Simulation summary

Calculations on the (010) surface of R-Nb2O5 [C2/m] (5.7 Å film) with r2SCAN+D3(BJ) (remark: doubtful: it includes the strain energy of another functional's geometry) yield a surface energy per unit area of 0.89 J/m². Calculations on Br_Te (site 2 of 2) in Sn6S2SeTe3 [C2/m, No. 12] (1/9 substitution) with r2SCAN (remark: doubtful: the cells may differ in a second way, such as a distortion that only some of them made, so their differences needn't come from the stated change) yield a cell parameter a of 7.638 angstrom, a lattice parameter b of 13.24 angstrom, a cell parameter along the c axis of 7.472 angstrom, an average nearest-neighbor distance at the 6-coordinate dopant site of 3.278 angstrom and a volume change per atom of 2.935 %.